Simulation summary

compound; space group; case; functional; result
N1 Ta1 W1; P4/nmm; (100) slab, 7.7 Å film; PBEsol; surface energy γ 3.7 J/m2
S5 Se1 Zn6; C2; -; r2SCAN+D4; "calculated maximum bandgap in the neighbourhood of the Fermi energy 2.437 eV; calculated highest occupied to lowest unoccupied eigenvalue gap 2.437 eV"